First-principles data

[HSE06 (partly with r²SCAN force constants) + T-matrix] zinc-blende boron phosphide, point defect Cr_B, charge q = 0, 2S = 3 (remark: not checked against measurements; leaves out scattering by the defect's spin or reorientation; rough, as its electronic state depends on the k-points; rough, as an atom is too loosely held to be harmonic): resonance frequency for phonon scattering = 1.0 THz
[PBEsol ΔSCF on r²SCAN+rVV10 geometries] a-SiO2 functionalized with OH at 4.1 groups/nm², Ga atom (bonded to 3 Cl, and to O of the surface) of intact adsorbed GaCl3, areal coverage of 0.69 per square nanometer (remark: its lab check passed, but had no case like this; one small patch, and a learned potential made the glass; the surface is metastable, as it has a lower form; its calibration, in a metal, may not carry over): Ga 2p3/2 BE (vs. E_vac of the adsorbate-free surface, one-point calibration to experiment) = 1124.12 eV
[HSE06 ΔSCF on r²SCAN+rVV10 geometries] Si3N4 (amorphous, 4.3 NH2 + 4.3 NH per nm²), C atom (in C6O6W; bonded to O and W; 4.3 Å above the adsorbate-free surface's top heavy atom) of reacted W(CO)6 (inserted into a surface Si-N bond), areal coverage of 0.86 per square nanometer (remark: its lab check passed, but had no case like this; one small patch, and a learned potential made the glass; the surface is metastable, as it has a lower form; other products may be lower): C 1s BE (vs. E_vac of the adsorbate-free surface, one-point calibration to experiment) = 290.36 eV
[rev-vdW-DF2 on r²SCAN+rVV10 geometries] Si44N62H26 model of a-SiN:H with 20% hydrogen content, reaction Si-N + HF → Si-F + H-N of one molecule with one Si-N bond, scission of a representative 1.76 Å bond, with 4 N around the attacked silicon and 3 Si around the leaving nitrogen, whose other bonds lie 120° and 122° from it (remark: not checked against measurements; the glass is a bond-switching model): initial-state energy (molecule next to the bond) referenced to the free gas and the bare glass = -0.31 eV
[rev-vdW-DF2] reaction cyclo[CH(SiH2)CHCHCHCH]* → cyclo[CH(SiH)CHCHCHCH]* + H* on Si-terminated TiSi(210) (axes b < c < a) (remark: not checked against measurements): ΔE_rxn (species adsorbed separately) = 0.05 eV
[B2GP-PLYP-D3(BJ)//ωB97X-D3(BJ)] the gas-phase ion-pair formation e⁻ + As(tBu) → As⁻ + tBu⁺ + e⁻ (remark: not checked against measurements): Eth (thermochemical, 0 K) = 8.05 eV
[DD-r²SCAN] alpha-aluminium oxide (space group R-3c, rhombohedral), point defect Ir_Al, most favourable atomic arrangement for each defect charge (remark: not checked against measurements): (0/+) charge transition level above the VBM = 3.32 eV, linear pressure coefficient of ε(+1/0) − E_VBM = 1 meV/GPa, pressure coefficient of EC − ε(+1/0) = 49 meV/GPa
[scalar-relativistic r²SCAN] single gas-phase pair of neutral Ge and Hg atoms, most stable electronic state found, E = 0 for the dissociated atoms (remark: not checked against measurements): interatomic potential energy U(r) at r = 2.4 Å = -0.628 eV
[GGA-PBEsol] rutile TiO2 supercell (16 formula units) containing 1 oxygen vacancy and 2 Al substituting for Ti, lowest-energy config. found, (110) film, 0% biaxial strain, SG Cm, ideal rutile axes a ≤ b, single-domain, 0 K, const. strain (remark: the same calculation in r2SCAN+rVV10 missed its lab check; functionals disagree on whether it's polar; for one orientation of the dopants; the cell is polar, so this may be a frozen ferroelectric's response; undoped rutile TiO2 comes out much too soft): lowest eigenvalue of ε(0) = 71.3, intermediate principal static dielectric constant = 154, static dielectric constant κ along the highest-permittivity principal axis = 292
[r²SCAN+rVV10] clean β2(2×4) reconstruction of GaAs(001), reaction PH2C(CH3)3(g) → PHC(CH3)3* + H* (dissociative adsorption; PHC(CH3)3 goes to the Ga atom and H to the As atom) at a threefold atom at the trench's edge and the dimer atom that it bears (bare Ga and bare As), 2.55 nm² surface cell: zero-point vibrational contribution to the activation energy out of the adsorbed precursor state = -0.12 eV, ZPE correction to the transition state energy, referenced to the separated reactants = -0.09 eV, zero-point correction to E_ads before reaction = 0.03 eV, ΔZPE of reaction (separated reactants → product) = -0.02 eV
[rev-vdW-DF2 on r²SCAN+rVV10 geometries] Zr2Al2O7 with an amorphous structure, reaction Al-O + H2O → Al-OH + H-O of one molecule with one Al-O bond, one typical bond, r(Al–O) = 1.81 Å, CN(attacked Al) = 5 O, CN(leaving O) = 1 Al + 2 Zr, θ at O = 112°, 133° relative to the bond (remark: barely checked against measurements; a learned potential made the glass; other bonds change too; probably about 0.2 eV too low, to judge by coupled cluster on molecules; the search is unsure in glasses with a metal; includes the molecule's move from another atom, where it may react more easily; the attacked bond doesn't fully break; a higher saddle may lie on the way): reaction barrier measured from the molecule's most stable state beside the bond = 0.37 eV
[r²SCAN-D4//ωB97X-D3(BJ)] gaseous ZnClI, name: chloroiodozinc (remark: this method's mean absolute error is over its lab check's limit): vertical ionization energy = 9.88 eV
[DD-PBE0 on HSE06 geometries] diamond cubic silicon, O_i-Pt_Si pair, charge state +1, total spin 1/2, point group approx. Cs (remark: probably depends on the cell's size): total oxygen spin population = 0.01 electrons, total platinum spin population = 0.14 electrons, total silicon spin population = 0.85 electrons
[r²SCAN + Landauer transport] I2 stacking fault on (0 0 0 1) with displacement vector 1/3[1 0 -1 0] in hcp Ru (remark: this method missed its lab check): RA = 0.233 fΩ m², average reflection probability R = 28.1 %, Landauer conductance per unit area = 1.205 ×10¹⁵ S/m²
[GGA-PBEsol] nickel monoaluminide (space group Pm-3m, cubic), [1-10] step on the (110) surface, unreconstructed monolayer-high step on vicinal (3 3 -1) with 8.6 Å wide terraces, second most favorable edge termination in PBEsol at the midpoint of the chemical potential range, 7-fold Ni as its least coordinated atom, Al-deficient by 0.5 atoms per step repeat compared with bulk plus terraces, at the 7-fold coordinated Ni atom with a 2.98 Å bond cutoff: z − z_bulk (z along the outward normal of the vicinal surface) = -0.26 angstrom, average relative bond-length change Δd/d_bulk = -5.4 %, εd − EF (occupied states only) = -1.56 eV
[HSE06 hybrid DFT] regular Si-O bond near the interface of Si4O5N2 on Si(001), 0.7 Å into the Si from interface 1, total charge 0, reaction: Si-O + H2 → Si-H + H-O (remark: one path at one site in one model; not checked against measurements): initial-state energy on the reaction path, measured from the bare neutral site and isolated H2 = 0.55 eV, energy at the top of the minimum-energy path relative to the unreacted neutral site and isolated H2 = 1.72 eV, final-state energy, EFS, with the bare neutral site and H2 in the gas phase as the energy zero = 0.35 eV
[dielectric-dependent r²SCAN hybrid on r²SCAN geometries] BAs (space group F-43m), Frank partial of interstitial type, Burgers vector 1/3⟨111⟩, line along ⟨110⟩, fault plane (111), lowest core structure found, dipole array with cores 17 Å apart (remark: the same calculation in HSE06 missed its lab check; the cell has little or no gap, so it may not be converged): topmost filled level over both cores, measured from the top of the bulk valence band, at a bulk gap of 1.9 eV = 0.78 eV, lowest unoccupied level relative to the bulk VBM (over both cores, bulk band gap 1.9 eV) = 1.24 eV
[HSE06-D3//r²SCAN+rVV10] AlMe3 adsorbed on AlN(10-10), with one OH on each top Al and one H on each top N, coverage 1.08 × 10¹⁴ cm⁻², molecular state (remark: not checked against measurements; the surface is metastable, as it has a lower form): adsorption energy relative to ½ Al2Me6 = -0.97 eV
[r2SCAN meta-GGA] amorphous Ga-Zn oxide (Ga:Zn = 1:5), O atom (bonded to 4 Zn; 3.27 Å from the defect) at an O vacancy (charge 0; the missing O was bonded to 4 Zn; nearest metals Zn at 1.4 Å, Zn at 1.9 Å, Zn at 1.9 Å, Ga at 3.3 Å and Zn at 3.5 Å) (remark: not checked against measurements; a learned potential made the glass; with the core hole its sign may differ): initial-state O 1s core-level binding energy shift relative to the O average in the defect-free film = 0.11 eV, change in the atom's initial-state O 1s binding energy on introducing the defect = -0.51 eV
[r2SCAN meta-GGA] amorphous phase of In-Ga-Zn-O with 1:1:4 cation stoichiometry, Zn atom (bonded to 4 O; 3.93 Å from the defect) at an O vacancy (charge 0; the missing O was bonded to 1 In, 1 Ga and 1 Zn; nearest metals Ga at 1.4 Å, Zn at 1.5 Å, In at 2.8 Å, Ga at 3.3 Å and Zn at 3.5 Å) (remark: such values missed their lab check; a learned potential made the glass): electric quadrupole interaction constant C_Q(⁶⁷Zn) = 14.6 MHz, electric field gradient asymmetry parameter = 0.88
[ωB97M-V//r²SCAN+rVV10] AlMe2Cl adsorbed on hydroxylated monoclinic HfO2(-111), with 2.3 terminal OH, 2.3 bridging OH and 2.3 H2O per nm², coverage 0.76 × 10¹⁴ cm⁻², molecular state (remark: not checked against measurements; a bond of the surface opens): Ead with ½ E([AlMe2Cl]2) as the gas-phase reference = -1.58 eV
[transition-state theory on optB88-vdW//r²SCAN+rVV10 (no better than guessing on published processes)] adsorbate-free W(110) against non-crystalline Si3N4 with 4.3 NH2 and 4.3 NH per square nanometre, initial uptake of tetrakis(dimethylamido)hafnium after the inhibitor pyrrole (100 Pa; a full layer wherever it stays), precursor pressure of 10 Pa (remark: r2SCAN+rVV10 missed its lab check on sticking probabilities; first steps on ideal surfaces, not a film's selectivity; one patch of a glass that a learned potential made; the slab has a lower form; this approach missed its lab check on selectivity; uptake on Si3N4 is rough; uptake on W(110) is rough): orders of magnitude by which uptake on W(110) is faster than on Si3N4 at 150 °C = -12.8, orders of magnitude by which uptake on W(110) is faster than on Si3N4 at 250 °C = -10.8, orders of magnitude by which uptake on W(110) is faster than on Si3N4 at 350 °C = -9.1
[ωB97M-V//ωB97X-D3(BJ)] gaseous CF2ICF2I, name: tetrafluoro-1,2-diiodoethane: iodine 5p content of the orbital containing the added electron in the fragmented negative ion = 97 %, RMS radius of the excess-electron orbital in the fragmented anion = 2.3 angstrom
[ωB97M-V on a saddle from the learned potential OrbMol-v2] TiCl4 + SiF2 → Ti(SiClF2)Cl3 (insertion, gas phase) (remark: not checked against measurements; DFT didn't confirm this saddle): singlet TS electronic energy with respect to the isolated reactants = 0.4 kJ mol⁻¹
[ωB97M(2) with measured sublimation enthalpies] reaction Ir(CH2CHCHCH2)Cp(g) + 47/2 N2O(g) → Ir(s) + 9 CO2(g) + 47/2 N2(g) + 11/2 H2O(g) (remark: the same calculation in ωB97M-V missed its lab check): heat of reaction at 298 K (ΔH) = -72.43 eV
[ωB97M-V/SMD//B3LYP-D4 with no outer waters] the aqueous conversion of [VO(H2O2)(O2)2]⁻ (roughly pentagonal pyramidal, singlet, ligand bound by 4 O and 1 OH, protonated at O and coordinated O) to [VO(HO2)2(O2)]⁻ (pentagonal pyramidal, singlet, ligand bound by 4 O and 1 OH, protonated at O and coordinated O), balanced by liquid water; ligand, in any protonation state: peroxide (remark: not checked against measurements): change in standard Gibbs free energy at 25 °C = -1.1 kJ mol⁻¹
[r²SCAN-D4/SMD//B3LYP-D4 with no outer waters] aqueous conversion of [Hf(C2H3O2)(OH)3(H2O)2] (distorted octahedral, singlet, ligand bound by 1 carboxyl O) to [Hf(C2H3O2)(OH)3(H2O)] (octahedral, singlet, ligand bound by 2 carboxyl O), balanced by liquid water; ligand, in any protonation state: acetate (remark: not checked against measurements): change in standard Gibbs free energy at 25 °C = 5.5 kJ mol⁻¹
[CCSD(T)//ωB97X-D3(BJ)] gas-phase dissociative electron attachment e⁻ + TiEtCl → TiCl⁻ + C2H5 (remark: not checked against measurements): Eth (thermochemical, 0 K) = 1.41 eV
[PBEsol (partly with r²SCAN force constants) + T-matrix and Boltzmann transport] beta-gallia, point defect Au_Ga, octahedral Ga site, +2 charge state, free-carrier scattering neglected, directionally averaged (remark: the same calculation in r2SCAN missed its lab check on dopants that give free carriers; the defect's scattering is probably a little low): phonon thermal conductivity at 300 K and a defect density of 1 × 10¹⁷ cm⁻³ = 17.0 W/m·K, lattice component of the thermal conductivity at 300 K with 1 × 10¹⁸ defects per cm³ = 16.9 W/m·K, lattice thermal conductivity at 300 K for a defect concentration of 1 × 10¹⁹ cm⁻³ = 16.6 W/m·K, lattice thermal conductivity (LTC) with 1 × 10^20 defects/cm^3 at T = 300 K = 14.3 W/m·K, lattice thermal conductivity κL (300 K, 1e21 defects/cm³) = 7.87 W/m·K
[LAK ΔSCF on r²SCAN geometries] InGaZnO4 (amorphous, low density, 5.24 g/cm³), O atom (neighbours Zn at 1.89 Å (which has 3 O), In at 2.11 Å (5 O), In at 2.17 Å (5 O); 2.7 Å from the defect) at an O vacancy (charge 0; the missing O was bonded to 2 Ga and 1 Zn; nearest metals Ga at 1.4 Å, Ga at 1.6 Å, Zn at 2.2 Å, Ga at 3.3 Å and In at 3.3 Å) (remark: not checked against measurements; a learned potential made the glass): O 1s core-level shift (CLS) from the mean O binding energy in the pristine film = -0.20 eV
[rev-vdW-DF2] adsorbed TaCl5 + adsorbed Si → adsorbed TaCl4 + adsorbed SiCl on Si-terminated TaSi2(10-12) (remark: this method puts whole depositions too far uphill): ΔE_rxn (species adsorbed separately) = -0.32 eV
[ωB97X-D3(BJ)] saddle point for the gas-phase TaI5 + SiH2Cl2 → TaClI4 + SiH2ClI ligand-exchange reaction, on the singlet potential energy surface: breaking tantalum–iodine bond distance = 2.80 angstrom, bond order (Mayer) of the Ta–I bond undergoing cleavage = 0.76, breaking silicon–chlorine bond distance = 2.28 angstrom, bond order (Mayer) of the Si–Cl bond undergoing cleavage = 0.71, d(Ta–Cl) of the forming bond = 2.59 angstrom, Mayer bond order of the incipient Ta···Cl bond = 0.54